crystal, case, theory, remark, result
single gas-phase pair of neutral Au and Bi atoms, "lowest electronic state found, relative to the separate atoms", scalar-relativistic MP2, "not checked against measurements; lacks spin-orbit coupling, which matters here", potential energy of interaction with the atoms 2 Å apart 2.030 eV; potential energy of interaction with the atoms 2.2 Å apart -1.031 eV; potential energy of interaction with the atoms 2.4 Å apart -2.032 eV
an isolated pair of neutral N and Ta atoms, "lowest electronic state found, relative to the separate atoms", scalar-relativistic LDA, not checked against measurements, potential energy of interaction with the atoms 0.5 Å apart 756.5 eV; potential energy of interaction with the atoms 0.6 Å apart 414.9 eV; potential energy of interaction with the atoms 0.7 Å apart 231.6 eV
single gas-phase pair of neutral Mg and Ar atoms, "lowest electronic state found, relative to the separate atoms", scalar-relativistic CCSD(T), not checked against measurements, potential energy of interaction with the atoms 0.9 Å apart 94.51 eV; potential energy of interaction with the atoms 1 Å apart 67.78 eV; potential energy of interaction with the atoms 1.1 Å apart 48.41 eV; potential energy of interaction with the atoms 1.2 Å apart 33.90 eV; potential energy of interaction with the atoms 1.3 Å apart 23.38 eV; potential energy of interaction with the atoms 1.4 Å apart 16.04 eV
single gas-phase pair of neutral Ne and Sn atoms, "lowest electronic state found, relative to the separate atoms", scalar-relativistic r2SCAN, not checked against measurements, potential energy of interaction with the atoms 0.2 Å apart 9126.3 eV; potential energy of interaction with the atoms 0.25 Å apart 5614.1 eV; potential energy of interaction with the atoms 0.3 Å apart 3697.2 eV; potential energy of interaction with the atoms 0.35 Å apart 2578.4 eV; potential energy of interaction with the atoms 0.4 Å apart 1854.8 eV; potential energy of interaction with the atoms 0.45 Å apart 1345.6 eV
single gas-phase pair of neutral Ni and Tl atoms, "lowest electronic state found, relative to the separate atoms", scalar-relativistic CCSD(T), "not checked against measurements; lacks spin-orbit coupling, which matters here; less sure, as one determinant describes the pair poorly", potential energy of interaction with the atoms 1.5 Å apart 19.62 eV
an isolated pair of neutral Tc and Pd atoms, "lowest electronic state found, relative to the separate atoms", scalar-relativistic MP2, not checked against measurements, potential energy of interaction with the atoms 0.4 Å apart 5478.0 eV; potential energy of interaction with the atoms 0.45 Å apart 3881.8 eV; potential energy of interaction with the atoms 0.5 Å apart 2845.4 eV; potential energy of interaction with the atoms 0.6 Å apart 1626.7 eV; potential energy of interaction with the atoms 0.7 Å apart 953.2 eV; potential energy of interaction with the atoms 0.8 Å apart 551.1 eV
single gas-phase pair of neutral O and Bi atoms, "lowest electronic state found, relative to the separate atoms", scalar-relativistic MP2, not checked against measurements, potential energy of interaction with the atoms 0.3 Å apart 4210.0 eV; potential energy of interaction with the atoms 0.35 Å apart 2848.1 eV; potential energy of interaction with the atoms 0.4 Å apart 2004.1 eV; potential energy of interaction with the atoms 0.45 Å apart 1449.8 eV; potential energy of interaction with the atoms 0.5 Å apart 1066.8 eV; potential energy of interaction with the atoms 0.6 Å apart 598.8 eV
single gas-phase pair of neutral C and Au atoms, "lowest electronic state found, relative to the separate atoms", scalar-relativistic PBE0, not checked against measurements, potential energy of interaction with the atoms 0.2 Å apart 7469.9 eV; potential energy of interaction with the atoms 0.25 Å apart 4608.9 eV; potential energy of interaction with the atoms 0.3 Å apart 3019.1 eV; potential energy of interaction with the atoms 0.35 Å apart 2037.5 eV; potential energy of interaction with the atoms 0.4 Å apart 1416.9 eV; potential energy of interaction with the atoms 0.45 Å apart 1015.8 eV
single gas-phase pair of neutral H and Cd atoms, "lowest electronic state found, relative to the separate atoms", scalar-relativistic CCSD(T), not checked against measurements, potential energy of interaction with the atoms 0.05 Å apart 9011.6 eV; potential energy of interaction with the atoms 0.07 Å apart 5628.7 eV; potential energy of interaction with the atoms 0.1 Å apart 3274.4 eV; potential energy of interaction with the atoms 0.125 Å apart 2262.1 eV; potential energy of interaction with the atoms 0.15 Å apart 1643.6 eV; potential energy of interaction with the atoms 0.2 Å apart 971.8 eV
an isolated pair of neutral Na and Ca atoms, "lowest electronic state found, relative to the separate atoms", scalar-relativistic PBE0, not checked against measurements, potential energy of interaction with the atoms 1.5 Å apart 10.94 eV; potential energy of interaction with the atoms 1.6 Å apart 8.021 eV; potential energy of interaction with the atoms 1.8 Å apart 4.670 eV; potential energy of interaction with the atoms 2 Å apart 2.973 eV; potential energy of interaction with the atoms 2.2 Å apart 1.982 eV; potential energy of interaction with the atoms 2.4 Å apart 1.273 eV
single gas-phase pair of neutral S and Mo atoms, "lowest electronic state found, relative to the separate atoms", scalar-relativistic LDA, not checked against measurements, potential energy of interaction with the atoms 1.1 Å apart 65.47 eV; potential energy of interaction with the atoms 1.2 Å apart 40.76 eV; potential energy of interaction with the atoms 1.3 Å apart 24.21 eV; potential energy of interaction with the atoms 1.4 Å apart 12.96 eV; potential energy of interaction with the atoms 1.5 Å apart 5.678 eV; potential energy of interaction with the atoms 1.6 Å apart 1.013 eV
an isolated pair of neutral Y and W atoms, "lowest electronic state found, relative to the separate atoms", scalar-relativistic LDA, not checked against measurements, potential energy of interaction with the atoms 0.35 Å apart 9718.8 eV; potential energy of interaction with the atoms 0.4 Å apart 6669.1 eV; potential energy of interaction with the atoms 0.45 Å apart 4689.2 eV; potential energy of interaction with the atoms 0.5 Å apart 3319.8 eV; potential energy of interaction with the atoms 0.6 Å apart 1738.5 eV; potential energy of interaction with the atoms 0.7 Å apart 986.8 eV
single gas-phase pair of neutral He and Nb atoms, "lowest electronic state found, relative to the separate atoms", scalar-relativistic Hartree-Fock, not checked against measurements, potential energy of interaction with the atoms 0.07 Å apart 9748.8 eV; potential energy of interaction with the atoms 0.1 Å apart 5698.1 eV; potential energy of interaction with the atoms 0.125 Å apart 3948.1 eV; potential energy of interaction with the atoms 0.15 Å apart 2861.1 eV; potential energy of interaction with the atoms 0.2 Å apart 1663.6 eV; potential energy of interaction with the atoms 0.25 Å apart 1076.3 eV
single gas-phase pair of neutral Li and Ar atoms, "lowest electronic state found, relative to the separate atoms", scalar-relativistic r2SCAN, not checked against measurements, potential energy of interaction with the atoms 1.2 Å apart 12.06 eV; potential energy of interaction with the atoms 1.3 Å apart 8.088 eV; potential energy of interaction with the atoms 1.4 Å apart 5.398 eV; potential energy of interaction with the atoms 1.5 Å apart 3.596 eV; potential energy of interaction with the atoms 1.6 Å apart 2.400 eV; potential energy of interaction with the atoms 1.8 Å apart 1.093 eV
single gas-phase pair of neutral Cl and V atoms, "lowest electronic state found, relative to the separate atoms", scalar-relativistic MP2, "not checked against measurements; less sure, as one determinant describes the pair poorly", potential energy of interaction with the atoms 0.5 Å apart 831.4 eV; potential energy of interaction with the atoms 1.5 Å apart 5.013 eV; potential energy of interaction with the atoms 1.6 Å apart 1.509 eV; potential energy of interaction with the atoms 1.8 Å apart -2.115 eV; potential energy of interaction with the atoms 2 Å apart -3.727 eV
single gas-phase pair of neutral H and Li atoms, "lowest electronic state found, relative to the separate atoms", scalar-relativistic r2SCAN, not checked against measurements, potential energy of interaction with the atoms 0.05 Å apart 691.8 eV; potential energy of interaction with the atoms 0.07 Å apart 451.5 eV; potential energy of interaction with the atoms 0.1 Å apart 277.1 eV; potential energy of interaction with the atoms 0.125 Å apart 199.6 eV; potential energy of interaction with the atoms 0.15 Å apart 150.7 eV; potential energy of interaction with the atoms 0.2 Å apart 94.61 eV
single gas-phase pair of neutral Rb and Nb atoms, "lowest electronic state found, relative to the separate atoms", scalar-relativistic MP2, not checked against measurements, potential energy of interaction with the atoms 0.4 Å apart 4436.7 eV; potential energy of interaction with the atoms 0.45 Å apart 3236.0 eV; potential energy of interaction with the atoms 0.5 Å apart 2313.8 eV; potential energy of interaction with the atoms 0.6 Å apart 1255.9 eV; potential energy of interaction with the atoms 0.7 Å apart 748.0 eV; potential energy of interaction with the atoms 0.8 Å apart 473.2 eV
single gas-phase pair of neutral Y and Cs atoms, "lowest electronic state found, relative to the separate atoms", scalar-relativistic PBE0, not checked against measurements, potential energy of interaction with the atoms 2.4 Å apart 1.936 eV; potential energy of interaction with the atoms 2.6 Å apart 0.806 eV; potential energy of interaction with the atoms 2.8 Å apart 0.221 eV; potential energy of interaction with the atoms 3 Å apart -0.100 eV; potential energy of interaction with the atoms 3.25 Å apart -0.298 eV
single gas-phase pair of neutral K and I atoms, "lowest electronic state found, relative to the separate atoms", scalar-relativistic Hartree-Fock, not checked against measurements, potential energy of interaction with the atoms 1.2 Å apart 94.55 eV; potential energy of interaction with the atoms 1.3 Å apart 66.88 eV; potential energy of interaction with the atoms 1.4 Å apart 47.53 eV; potential energy of interaction with the atoms 1.5 Å apart 34.41 eV; potential energy of interaction with the atoms 1.6 Å apart 25.25 eV; potential energy of interaction with the atoms 1.8 Å apart 13.35 eV
single gas-phase pair of neutral H and C atoms, "lowest electronic state found, relative to the separate atoms", scalar-relativistic ωB97M-V, not checked against measurements, potential energy of interaction with the atoms 0.25 Å apart 128.5 eV; potential energy of interaction with the atoms 0.3 Å apart 89.37 eV; potential energy of interaction with the atoms 0.35 Å apart 62.87 eV; potential energy of interaction with the atoms 0.4 Å apart 44.30 eV; potential energy of interaction with the atoms 0.45 Å apart 31.03 eV; potential energy of interaction with the atoms 0.5 Å apart 21.42 eV
single gas-phase pair of neutral Kr and Mo atoms, "lowest electronic state found, relative to the separate atoms", scalar-relativistic PBE0, not checked against measurements, potential energy of interaction with the atoms 3.5 Å apart 0.040 eV
single gas-phase pair of neutral Se and Kr atoms, "lowest electronic state found, relative to the separate atoms", scalar-relativistic MP2, not checked against measurements, potential energy of interaction with the atoms 1.2 Å apart 70.53 eV; potential energy of interaction with the atoms 1.3 Å apart 47.16 eV; potential energy of interaction with the atoms 1.4 Å apart 31.39 eV; potential energy of interaction with the atoms 1.5 Å apart 20.82 eV; potential energy of interaction with the atoms 1.6 Å apart 13.78 eV; potential energy of interaction with the atoms 1.8 Å apart 6.073 eV
single gas-phase pair of neutral Al and Ge atoms, "lowest electronic state found, relative to the separate atoms", scalar-relativistic LDA, not checked against measurements, potential energy of interaction with the atoms 1.1 Å apart 42.21 eV; potential energy of interaction with the atoms 1.2 Å apart 28.25 eV; potential energy of interaction with the atoms 1.3 Å apart 18.71 eV; potential energy of interaction with the atoms 1.4 Å apart 12.02 eV; potential energy of interaction with the atoms 1.5 Å apart 7.262 eV; potential energy of interaction with the atoms 1.6 Å apart 3.894 eV
single gas-phase pair of neutral Sr and Bi atoms, "lowest electronic state found, relative to the separate atoms", scalar-relativistic PBE0, "not checked against measurements; lacks spin-orbit coupling, which matters here", potential energy of interaction with the atoms 1.1 Å apart 196.4 eV; potential energy of interaction with the atoms 1.2 Å apart 133.8 eV; potential energy of interaction with the atoms 1.3 Å apart 92.59 eV; potential energy of interaction with the atoms 1.4 Å apart 64.34 eV; potential energy of interaction with the atoms 1.5 Å apart 44.86 eV; potential energy of interaction with the atoms 1.6 Å apart 31.33 eV